V5Si (R-3m); SevenNet-0 (machine-learned potential) (remark: doubtful: the cells may differ in a second way, such as a distortion that only some of them made, so their differences needn't come from the stated change; without LO-TO splitting); highest zone-center phonon frequency: 452 cm-1
AuSH (P-1); LDA (remark: doubtful: it includes the strain energy of another functional's geometry); formation energy: -0.05 eV/atom
Al3InP3Sb (P3m1); rVV10 (remark: doubtful: the gap is so narrow that the bands may be inverted); hole mass (harmonic mean over directions): 0.246 m_e
FeAs2O (Pmc21); r2SCAN+D3(BJ); volume: 19.0 Å³/atom
RbClF (I4/mmm); HSE; calculated band gap: 4.87 eV
AgH4MoNS4 (I-4); MS2 (remark: doubtful: it includes the strain energy of another functional's geometry); formation energy: -0.35 eV/atom
HfMoC (P31m); HSE; calculated band gap: 0.00 eV
SnInF5 (Immm); vdW-DF; volume: 22.3 Å³/atom